DFT results

At the r2SCAN+rVV10 level, a gain peak (mostly the antisymmetric C-H stretch of CH3 bonded to N) in the infrared difference spectrum (after less before, reacting groups only, field normal to the surface, 20 cm-1 line width) of the step Ge-O-H* + Hf(NMe2)4 → Ge-O-Hf(NMe2)3* + HNMe2 (earlier: GeCl4 binds at O-H and loses Cl as HCl, then H2O replaces the grafted group's Cl with OH, releasing HCl (three times)) on α-cristobalite SiO2(101) with 4.9 single silanols per nm² (1.6 nm² cell) (remark: such values missed their lab check in r2SCAN+rVV10; the product may have lower forms) shows a harmonic wavenumber of 2978 cm-1.